DFT results

## ZrNb2C2 (space group C2/c)
DFT-r2SCAN results
heat of formation: -0.69 eV/atom